DFT results

[DFT (r2SCAN)] monoclinic gallium oxide, interstitial Li (Liᵢ), charge +1: d(Li–Ga) to the closest Ga atom = 2.31 Å, Li–Ga stretching force constant for the nearest Ga atom = 4.6 eV/Å², distance between Li and its 2nd closest neighboring Ga atom = 2.38 Å, Li–Ga stretching force constant for the 2nd nearest Ga atom = 4.0 eV/Å²